Computed values

crystal & system & method & remark & shortest Hf–O bond [Å] & largest bonded Hf–O distance [Å] & Hf(surface)-Cl(adsorbate) bond distance [Å] \\
\hline
pristine monoclinic HfO$_{2}$(-111) & surface Hf atom (bonded to 7 O, and to Cl of the adsorbate; 1.5 Å below the adsorbate-free surface's top heavy atom) beside the adsorbed product of the step HfCl3* → HfCl2* + Cl* (earlier: HfCl4 dissociates at its bond to Cl), coverage 0.76 per nm² & r2SCAN+rVV10 & the product may have lower forms & 1.95 & 2.35 & 2.97 \\